Calculated properties

N on Si's site near the interface of SiO2 on Si(001) (model 2), at a depth of 0.8 Å in amorphous SiO2 from interface 1 | TASK (remark: one site in one model; includes a wider rearrangement of the stack; its rebonding leaves an atom further out short of a bond; its depth differs with its charge; the same calculation in HSE06 missed its lab check) | transition level above valence band of Si (+1/-1) 0.51 eV
wurtzite AlN [P63mc], Si on Al's site next to Y on Al's site, in its lowest form at each charge | HSE06 hybrid DFT (remark: not checked against measurements) | lowest principal value of the elastic dipole (positive if it expands the crystal) (charge -1, Fermi level at the valence band top) 11.4 eV | middle principal value of the elastic dipole (positive if it expands the crystal) (charge -1, Fermi level at the valence band top) 18.2 eV | highest principal value of the elastic dipole (positive if it expands the crystal) (charge -1, Fermi level at the valence band top) 26.5 eV
V_O + N near the interface of a-HfO2 on a-SiO2, at a depth of 1.2 Å in amorphous HfO2 from interface 1 | TASK (remark: one site in one model; a metastable level in HSE06; a nearby site is lower; a lower state of another sort isn't counted; includes a wider rearrangement of the stack; an unsure charge correction; the same calculation in HSE06 missed its lab check) | transition level above valence band of amorphous HfO2 (+4/+3) 0.60 eV
gallium zinc oxide (amorphous, 2 Ga per 1 Zn), O atom (of a hydroxyl; neighbours Ga at 1.86 Å (which has 4 O), Zn at 1.93 Å (4 O); H at 1.001 Å; 1.0 Å from the defect) at interstitial H (charge +1; as a hydroxyl; nearest metals Zn at 2.3 Å, Ga at 2.4 Å, Zn at 2.6 Å, Zn at 2.8 Å and Ga at 3.1 Å) | r2SCAN with half a core hole (remark: such values missed their lab check; a learned potential made the glass) | shift of the onset of the O K-edge absorption (relative to the same atom without the defect) 1.68 eV | shift of the centroid of the O K-edge absorption (relative to the same atom without the defect) 1.54 eV
adsorbed aniline on the bare (100) face of TaC, 0.78 intact molecules per nm² | r2SCAN+rVV10 | net Bader charge on the adsorbate 0.00 e | work function change on adsorption -0.63 eV
(101) face of α-cristobalite (SiO2) bearing 4.9 single silanols (≡Si–OH) per square nanometre, reaction O-AlMe2* + MeOH → O-AlMe(OMe)* + CH4 (co-reactant's ligand exchange; following O-H* + AlMe3 → O-AlMe2* + CH4; the grafted Al is bonded to one O and one OH of the surface), lateral cell size 1.63 nm² | HSE06-D3(BJ)//r2SCAN+rVV10 (remark: not checked against measurements) | adsorption energy before reaction (negative if bound) -0.98 eV | reaction energy (from the separated reactants to the separated products) -0.98 eV | reaction energy (from the separated reactants to the separated products, at the best site found) -1.81 eV | reaction energy (from the separated reactants to the adsorbed products, before desorption) -1.26 eV | desorption energy of the gaseous product 0.28 eV
interstitial B at the Σ5 (310)[001] symmetric tilt grain boundary in fcc Cu, one B atom per 0.20 nm² of boundary, pulled along its normal at 0 K with the lateral lattice held, 40-site bicrystal 3.6 Å across at its narrowest with boundaries 12 Å apart | RPBE (remark: not checked against measurements; usually a few % past an instability) | ideal tensile strength (the highest normal stress) 14.3 GPa
gaseous SnF(OH), name: fluoro(hydroxo)tin | binary-encounter-Bethe (BEB) theory on G0W0 levels//ωB97X-D3(BJ) (remark: not checked against measurements) | total electron-impact ionization cross section at 100 eV 6.87 Å² | total electron-impact ionization cross section at 200 eV 5.72 Å² | total electron-impact ionization cross section at 500 eV 3.50 Å² | total electron-impact ionization cross section at 1000 eV 2.16 Å²
thermal ALD of MoSi2 on Mo/Si-terminated tetragonal MoSi2(110) from MoF6, then SiH3Cl, doses: 10 Pa for 2 s then 100 Pa for 10 s, with 5 s purges | a mean-field microkinetic model on r2SCAN+rVV10//rev-vdW-DF2 (worse than guessing on published processes) (remark: this model missed its lab check; some by-products' volatility is assumed; saturation is unsure, as dense layers rebuild the surface; a dose's limit may be the assumed depth at some temperatures) | lowest temperature of the ALD window (scanned from 50 to 400 °C) 250 °C | highest temperature of the ALD window (scanned from 50 to 400 °C) 400 °C
dissociation of adsorbed SiH2Cl2 into adsorbed SiH2Cl and Cl on the Nb-covered, Si-terminated NbSi2(10-12) surface (16.9 Nb nm⁻²), lateral cell area: 1.53 nm² | harmonic transition-state theory on RPBE//rev-vdW-DF2 (remark: the layer has a lower arrangement that the search missed; the surface itself rearranges; the layer is metastable; further bonds break past the saddle) | log10 of the reaction probability per collision from the gas (300 °C) 0.0
clean Si0.5Ge0.5(100)-p(2×2) with buckled dimers, C atom (bonded to 3 H and Si; one of 3 alike) of intact adsorbed SiMe3(NMe2), 0.82 nm⁻² coverage | PBEsol ΔSCF on r2SCAN+rVV10 geometries (remark: its lab check passed, but had no case like this; one random arrangement of the alloy) | core-level C 1s binding energy (from the vacuum level of the adsorbate-free surface, calibrated to one measured line) 289.58 eV
the reaction Mo((CH3)3CN)2(N(CH3)2)2* → Mo((CH3)3CN)2(N(CH3)2)* + N(CH3)2* on Mo(321) precovered with 9.0 NH per nm², 1.67 nm² cell | harmonic transition-state theory on optB88-vdW//rev-vdW-DF2 (remark: the same calculation in rev-vdW-DF2 missed its lab check on clean surfaces' barriers; the layer rearranges into a higher form than its reference, and a lower one may exist; it may split as it lands; the search may have missed a lower arrangement of the layer; may be too fast, as any rise to the separated fragments isn't counted) | log10 of the forward rate constant in s⁻¹ (200 °C) 9.7 | log10 of the forward rate constant in s⁻¹ (300 °C) 10.3 | log10 of the forward rate constant in s⁻¹ (400 °C) 10.7
amorphous HfO2 sandwiched between TiN(001) electrodes, added N atom (bonded to 3 Hf at 2.01 to 2.21 Å and 1 Ti at 2.37 Å; 2.4 Å into the amorphous HfO2 from the electrode's outer plane) at N on O's site (2.4 Å into the amorphous HfO2 from the electrode's outer plane) in a stack | r2SCAN ΔSCF (remark: atoms' shifts narrowly missed their lab check; one small model of the interface; the stack has a lower, rebuilt form; includes a wider rearrangement of the stack) | core-level N 1s binding energy (from the Fermi level, calibrated to one measured line) 396.48 eV | core-level N 1s binding-energy shift (relative to the mean line inside the electrode without the defect) -0.64 eV
Pca2₁ Hf0.5Zr0.5O2 with 3.12% Ba on cation sites, compensated by vacancies on 1.56% of O sites, (001) film with εxx = εyy = -3% in the film plane, one Zr16Hf15BaO63 SQS supercell, homogeneous reversal, former spacer layers carrying the polarization afterwards and former polar layers acting as spacers | r2SCAN+rVV10 | volume per cation site (at the transition state) 32.52 Å³ | theoretical band gap (at the transition state) 4.23 eV
amorphous-phase Ga2O3, O atom (bonded to 2 Ga at 1.76 to 1.83 Å), quenched, defect-free, sample ID 5 | r2SCAN with semicore states (remark: such values missed their lab check; a learned potential made the glass) | quadrupole coupling C_Q of ¹⁷O 5.78 MHz
hydroxylated (0001) surface of wurtzite ZnO with 5.6 bridging OH groups per nm², C atom (in C5H15N2Sn; bonded to 3 H and Sn) of the adsorbed product of the step O-H* + SnMe(NMe2)3 → O-SnMe(NMe2)2* + HNMe2, 0.92 nm⁻² coverage | HSE06 ΔSCF on r2SCAN+rVV10 geometries (remark: not checked against measurements; the slab has an unscreened polarization field; the product may have lower forms) | core-level C 1s binding-energy shift (relative to C bonded to 3 H and Sn in gaseous SnMe(NMe2)3) -3.02 eV